{"compound": "amorphous HfO2 with 6.7 × 10¹⁴ F atoms/cm²", "system": "reaction HfCl4 → HfCl3* + Cl* at a full inhibitor layer of aniline (bound by aniline → aniline*; 3.3 per nm²), less one molecule per cell,, in-plane cell area 1.19 nm²", "method": "r2SCAN+rVV10", "remark": "not checked against measurements; in the adsorbed product the ligand only bridges to the surface; one patch of a glass that a learned potential made; the slab has a lower form", "reaction energy to the adsorbed products, relative to the separated reactants [eV]": -1.90}